crystal  symmetry  case  method  remark  result
reaction WO₂(OH)-OWO₂OH + HO₂⁻ (aq, W-O cleavage, anion O-O bond kept, WO₃ cluster model)  -  3 further explicit waters, etchant at 1 mol/L, a path on which the metal first binds the new group  ωB97M-V/SMD//B3LYP-D4  this method missed its lab check; the metal has fewer neighbors than in many solids, so may react far more easily than its film; the metal may hold too few waters; ωB97M-V's barriers on metals are below measured ones; forms with a further bridge, which can be much lower, were left out  in vacuo electronic energy contribution to the free energy of activation at 25 °C 5.1 kJ mol⁻¹; contribution of implicit solvation to the free energy of activation at 25 °C 51.3 kJ mol⁻¹; ΔZPE‡ at 25 °C -9.0 kJ mol⁻¹; thermal enthalpy correction to ΔG‡ (excluding ZPE) at 25 °C -1.2 kJ mol⁻¹; −TΔS‡ at 25 °C 0.8 kJ mol⁻¹
SiO₂(101)-supported Sb_4 (α-cristobalite phase, 2.4 –OSiMe3 and 2.4 –OH per nm² of surface)  -  unreacted with the surface  r2SCAN+rVV10  this method missed its lab check; may include a change of the surface itself; the flat form isn't level  total energy difference, heaped or upright configuration minus flat-lying configuration -1.76 eV
orthorhombic (oIII, Pca2_1) Hf₀.₅Zr₀.₅O₂ with 1.56% of its oxygen sites left vacant without charge compensation  -  (111) film at +2% biaxial strain, one quasi-random Hf16Zr16O63 cell, uniform polarization reversal with the polar and spacer layers swapping roles  DFT-LDA  not checked against measurements  E_reversed − E_initial (dopants fixed in place) 2.6 meV per formula unit; P_sp (half the switching charge along c) 52.4 μC/cm2
the gas-phase oxidative addition Ir(C2H4)(acac) + CH3CH2I → Ir(C2H4)(C2H5)(acac)I  -  acac: acetylacetonate  PBE0-D3(BJ)//ωB97X-D3(BJ)  the same calculation in ωB97M-V missed its lab check on transition metals' reaction enthalpies  ΔH_rxn at 298 K -222.1 kJ mol⁻¹
HfZrO4  Pc  W on Hf's site next to interstitial H, polar orthorhombic phase, Hf and Zr in alternate (001) planes, charge -1, C1 symmetry, local vibrational mode: the 3rd highest of 3  HSE06 at r2SCAN's lattice  -  harmonic frequency 955 cm-1
the gas-phase protolysis Mo(NH2)F5 + NH3 → Mo(NH2)2F4 + HF  -  -  transition-state theory with Eckart tunneling on ωB97M-V//ωB97X-D3(BJ)  this method missed its lab check on rates  log10 of the reaction efficiency k/k_coll at 100 °C in the high-pressure limit -10.9; log10 of the reaction efficiency k/k_coll at 200 °C in the high-pressure limit -9.7; log10 of the reaction efficiency k/k_coll at 300 °C in the high-pressure limit -8.9; log10 of the reaction efficiency k/k_coll at 400 °C in the high-pressure limit -8.3
(Al, Ta) co-doped monoclinic Hf₀.₅Zr₀.₅O₂ (P21/c) with 6.25% Al and 6.25% Ta on the cation sites  -  clamped to the polar phase's (001) plane at 0% biaxial strain, in its own lowest orientation, one quasi-random Hf14Zr14Al2Ta2O64 cell  r2SCAN+rVV10  -  average Born effective charge of Al 3.50 e; average Born effective charge of Hf 5.16 e; average Born effective charge of Zr 5.24 e; average Born effective charge of Ta 6.25 e; average Born effective charge of O -2.58 e
the reaction CH3CH2I* → CH3CHI* + H* on Mo(110) precovered with 2.3 acac per nm²  -  1.75 nm² cell, acac: acetylacetonate  r2SCAN+rVV10//rev-vdW-DF2  not checked against measurements; an adsorbed state may be short-lived; the layer has a lower arrangement that the search missed  reaction energy with each species adsorbed separately -0.14 eV
α-quartz GeO₂  P3₁21, trigonal  Hf-on-Ge substitution complexed with a F-on-O substitution, charge +1, atom: F with 1 Ge at 1.73 Å, part of the defect  PBEsol ΔSCF on r2SCAN geometries  such values missed their lab check, which had only other elements  F 1s binding energy minus that of fluorine substituting for oxygen in charge state +1 -2.01 eV
interstitial O near the SiO₂/Si₀.₇₅Ge₀.₂₅(001) interface, with the Si₀.₇₅Ge₀.₂₅ strained to Si  -  1.9 Å into the amorphous SiO2 from interface 1, bonded to 1 Ge + 2 Si at charge +1, bonded to 2 Si at charge -2  TASK  one site in one model; shallow levels aren't counted  lowest-energy charge state over the entire Si₀.₇₅Ge₀.₂₅ bandgap 0.00 e
O vacancy near the interface of a SiO₂ layer on the polar faces of Al₀.₂₅Ga₀.₇₅N  -  1.0 Å into the amorphous SiO2 from interface 1, the metal face, (0001), of Al0.25Ga0.75N against SiO2, at a site bonded to 1 Al + 1 Si  HSE06 hybrid DFT  one site in one model; includes a wider rearrangement of the stack; this method missed its lab check  ε(+2/0) − E_VBM, Al₀.₂₅Ga₀.₇₅N 2.25 eV; CTL (+2/0) depth below the Al₀.₂₅Ga₀.₇₅N CBM 1.47 eV; (+2/0) charge transition level above the VBM of amorphous SiO₂ 3.24 eV; conduction band minimum of amorphous SiO₂ minus the (+2/0) charge transition level 4.23 eV
gaseous ZnHPh  -  name: hydrido(phenyl)zinc  G0W0@ωB97X-D3(BJ)//ωB97X-D3(BJ)  not checked against measurements  ionization energy of occupied level 8, counted from the highest, degenerate levels grouped 14.7 eV; ionization energy of occupied level 9, counted from the highest, degenerate levels grouped 15.3 eV; ionization energy of occupied level 10, counted from the highest, degenerate levels grouped 16.9 eV; ionization energy of occupied level 11, counted from the highest, degenerate levels grouped 17.0 eV; ionization energy of occupied level 12, counted from the highest, degenerate levels grouped 17.1 eV; ionization energy of occupied level 13, counted from the highest, degenerate levels grouped 17.3 eV
atomic H adsorbed on Ir(111) precovered with 2.5 (Cp) per nm²  -  1.61 nm² cell  rev-vdW-DF2  this method missed its lab check on clean surfaces; the clean surface's cell may differ in width  E_ads − E_ads(clean surface), positive if weaker 0.04 eV
beta-Si₃N₄ (0001) (clean surface)  -  C atom (in C5H5Mg; bonded to H and 2 C, and to Si of the surface; one of 2 alike) of reacted MgCp2 (split into C5H5Mg (on N and Si) and C5H5 (on Si)), coverage 0.67 per nm²  r2SCAN+rVV10  the surface is metastable, as it has a lower form; other products may be lower  d(C–H) 1.09 angstrom; min. C-C bond distance 1.51 angstrom; longest C–C bond length 1.57 angstrom; length of the C-Si bond to the substrate 1.99 angstrom; vertical offset Δz from the highest non-H atom of the pre-adsorption surface 1.3 angstrom
HCOOH(ads) → COOH(ads) + H(ads) on Me-amd-precovered (3.1 nm⁻²) Ru(0001)  -  1.59 nm² cell, Me-amd: N,N'-dimethylacetamidinate  r2SCAN+rVV10//rev-vdW-DF2  the same calculation in rev-vdW-DF2 missed its lab check on clean surfaces' barriers; it binds differently on the clean surface; the clean surface's cell may differ in width  transition-state energy relative to that on the clean surface, both referenced to the gas phase 0.52 eV
added fluorine atom in amorphous W₃₆Si₁₄N₅₀  -  mean over cells, most stable site half filled in equilibrium with ideal F2 gas  PBEsol on rescaled r2SCAN geometries  not checked against measurements; the glass itself settled at a site, which makes this unsure; a most stable site has a host atom moved to another place, and a lower one may have been missed; a cell of the glass isn't fully settled; a learned potential made the glass  log10 of the gas pressure in bar at 25 °C -121.6; log10 of the gas pressure in bar at 100 °C -95.4; log10 of the gas pressure in bar at 400 °C -49.1